Calculated properties

| crystal | space group | case | method | result |
|---|---|---|---|---|
| GaAl6N7 | R3m | +3% biaxial strain in the (0001) plane | PET-OMAD-S+D3(BJ) (machine-learned potential) | volume 11 Å³ per atom |
| VMoN2 | P-3m1 | - | revPBE | formation energy -0.8 eV per atom |
| IrCu2Al | R3m | at 5 GPa | PBEsol | volume 12 Å³ per atom |
| Bi2TeI | R-3m | -0.75% biaxial strain in the (0001) plane | PBE+D3(BJ) | strain normal to the (0001) plane 0.992 % |